First-principles data

We ran PBE0-D3(BJ) on the gas-phase reaction Ru(tfac)3 → Ru(tfac)2 + tfac (tfac: trifluoroacetylacetonato) and found that its shortest Ru-O distance to the leaving ligand in the reactant is 1.991 Å, its longest Ru-O distance to the leaving ligand in the reactant is 2.013 Å, its total Wiberg-Mayer bond order to the leaving ligand is 0.89, its Bader charge on the leaving ligand in the reactant is -0.58 e and its electronic dissociation energy to unrelaxed fragments is 490 kJ/mol. We ran transition-state theory on optB88-vdW//r2SCAN+rVV10 on the reaction N-H* + HfCp(OMe)3 → N-Hf(C5H5)(OMe)2* + MeOH (HfCp(OMe)3 = (cyclopentadienyl)trimethoxohafnium) at a full inhibitor layer of acetic acid (bound by AcOH + NH2* → C2H3O2* + NH3; 4.3 per nm²) on amorphous Si$_3$N$_4$ with surface densities of 4.3 NH$_2$ and 4.3 NH per nm² (cell footprint 1.16 nm², gas pressure set to 10 Pa) (remark: not checked against measurements; its edge-sharing tetrahedra may be unusually reactive; one patch of a glass that a learned potential made; the slab has a lower form; with estimated vibrations) and found that its log10 of the net rate per site in s⁻¹, ignoring competing reactions (150 °C) is -13.3, its log10 of the net rate per site in s⁻¹, ignoring competing reactions (250 °C) is -12.1 and its log10 of the net rate per site in s⁻¹, ignoring competing reactions (350 °C) is -11.3.